DFT results

We ran r2SCAN+rVV10 on the band of the C-H stretch of CH bonded to two C and Hf (10 modes per cell) at the reacting site after the step O-H* + HfCp2Cl2 → O-Hf(C5H5)2Cl* + HCl on α-cristobalite SiO2(101) with 4.9 single silanols per nm² (1.6 nm² cell) (remark: such values missed their lab check in r2SCAN+rVV10; the product may have lower forms) and found that its harmonic frequency ω of the band's lowest-frequency mode is 3205 cm-1, its ω_harm (highest mode of the band) is 3262 cm-1, its harmonic frequency ω seen with the IR field perpendicular to the surface plane is 3237 cm-1 and its IR frequency in the harmonic approximation, with the E-field along the surface is 3231 cm-1.